{"formula": "aq. H2SO5 oxidation of Si(GeH3)3-GeH3 (Si-Ge bond, SiGe cluster model)", "case": "3 further explicit waters, etchant at 1 mol/L, its parts already together, one-step oxidation", "xc": "ωB97M-V/SMD//B3LYP-D4", "remark": "this method missed its lab check; probably too high, as this functional overestimates saddles with a long O-O bond", "electronic energy of the transition state relative to the separated reactants (Si-O forms, Ge-O forms, Si-Ge breaks, O-O breaks and 2 H transfers) [kJ/mol]": 92.7}
{"formula": "GeH(SiH3)2-H + H2O2 + HF in water, oxidation at the Ge-H bond (cluster model of SiGe)", "case": "3 further explicit waters, etchant at 1 mol/L, its parts already together, one-step oxidation", "xc": "ωB97M-V/SMD//B3LYP-D4", "remark": "this method missed its lab check; probably too high, as this functional overestimates saddles with a long O-O bond", "electronic energy of the transition state relative to the separated reactants (Ge-O forms, H-O forms, Ge-H breaks, O-O breaks and H transfer) [kJ/mol]": 111.6}
{"formula": "aqueous-phase oxidation by the HO2⁻ anion of the Ge–H bond in SiGe modeled as a Ge(SiH3)2(OH)–H cluster", "case": "3 further explicit waters, etchant at 1 mol/L, one-step oxidation", "xc": "ωB97M-V/SMD//B3LYP-D4", "remark": "this method missed its lab check; probably too high, as this functional overestimates saddles with a long O-O bond", "electronic energy of the transition state relative to the separated reactants (Ge-O forms, H-O forms, Ge-H breaks, O-O breaks and H transfer) [kJ/mol]": 60.1}
{"formula": "the aqueous cleavage of the Hf-N bond of Hf(OH)3-NHHf(OH)3 (a cluster model of the oxidised surface of a nitride of Hf) by acid hydrolysis with H3O⁺", "case": "3 further explicit waters, etchant at 1 mol/L, hydrolysis", "xc": "ωB97M-V/SMD//B3LYP-D4", "remark": "this method missed its lab check; the vibrations don't confirm a saddle; includes the metal's uptake of water; the metal may hold too few waters; forms with a further bridge, which can be much lower, were left out", "classical barrier height for Hf–N bond rupture relative to separated reactants [kJ mol⁻¹]": -219.4}